DFT results

Compound  Symmetry  Case  Theory  Cleavage energy [J m-2]
ScAlCl₆  R3  two-dimensional crystal, number of layers: 1  DFT (LDA)  0.16
ordered W₀.₅Mo₀.₅S₂  Cmm2  two-dimensional crystal, 3-layer stack  r²SCAN+D3(BJ)  0.45
Sc₂STe₂  Cm  two-dimensional crystal, number of layers: 1  DFT (LDA)  0.22
GeO  Pmn21  sheet, 4 layers  r²SCAN+rVV10  0.45
CaOBr  C2/m  two-dimensional crystal, number of layers: 1  rVV10  0.24
4H-AgI  -  two-dimensional crystal, number of layers: 1  HSE06+D3  0.17
H₃OBr  R3m  two-dimensional crystal, number of layers: 1  r²SCAN+rVV10  0.21
Sn₂Se₃  P-3m1  two-dimensional crystal, 2-layer stack  rVV10  0.47